When trigonal Hf$_2$TaSe$_4$Te$_2$ (space group P3m1, No. 156) (uniaxial strain ε = +0.5% along [1-100]) is calculated with v2-sregTM, the density of states N(E) averaged over approximately E$_F$ ± 0.2 eV is 0.374 states/eV per atom. We ran r²SCAN on rhombohedral ScZn$_2$SbO$_6$ (space group R3, No. 146) (uniaxial strain ε = +3.6% along [0001]) and found that its minimum optical phonon frequency ω$_{min}$ at the Γ point (imaginary modes negative) is 87.96 cm⁻¹, its ε$_∞$ (isotropic average) is 4.243, its directionally averaged long-wavelength refractive index is 2.060 and its signed birefringence (n$_ε$ − n$_ω$) is 0.003. When rhombohedral BaIr (space group R-3m, No. 166) (under 2 GPa pressure) is calculated with HSE, the density of states N(E) averaged over approximately E$_F$ ± 0.2 eV is 0.466 states/eV per atom and the largest atomic spin magnetic moment is 0.646 μB. Experimentally, unstrained V2AlC (MAX phase, P63/mmc) has a band gap of 0 eV (a metal, no gap). When 211 MAX phase V$_2$AlC ((10-10) biaxial strain, ε = -0.5%) is calculated with HISS, the theoretical bandgap is 0.00 eV.